Computed values

r²SCAN on HSE06 geometries gives substitutional potassium on the gallium site in α-GaN (charge 0, spin 1, about Cs symmetry, nucleus: Ga with 4 N at 1.93 to 1.94 Å, 1.94 Å from the atom with the most spin, mean of 2 alike) a ⁶⁹Ga quadrupole coupling constant of 16.2 MHz and a local spin population from Voronoi analysis of -0.008 electrons.